Simulation summary

## a-InGaZnO4 cooled at a rate of 270 × 10¹² K/s, O atom (bonded to 1 In, 1 Ga and 2 Zn; 3.17 Å from the defect) at an O vacancy (charge +2; the missing O was bonded to 2 In and 1 Zn; nearest metals Zn at 2.0 Å, In at 2.5 Å, In at 2.6 Å, Zn at 2.8 Å and Zn at 3.0 Å)
LAK on r²SCAN geometries results
remark: such values missed their lab check; a learned potential made the glass; includes a lasting rearrangement of the glass; the sign means little, as η is near 1
C_Q(¹⁷O): -2.14 MHz